| Compound | Symmetry | Theory | Real part of the relative permittivity at 633 nm | Absorptive part ε_2 of the complex permittivity for 633 nm light |
|---|---|---|---|---|
| SnAuNd | P6_3mc | DFT (r2SCAN) | 11 | 38 |
| NbInS2 | P-6m2 | DFT (r2SCAN) | 8.1 | 9.9 |
| NiLaSb | P6_3mc | DFT (r2SCAN) | 2.4 | 15 |
| CaV2B6 | Immm | DFT (r2SCAN) | -1.0 | 17 |
| Au4CuY5 | P4/mmm | DFT (r2SCAN) | -3.4 | 5.2 |
| Al7Ag3 | P-1 | DFT (r2SCAN) | -31 | 27 |
| Sn2In6CuCa2 | P4/mmm | DFT (r2SCAN) | -21 | 24 |
| Sn3Pt2MgSr2 | Cm | DFT (r2SCAN) | 0.47 | 16 |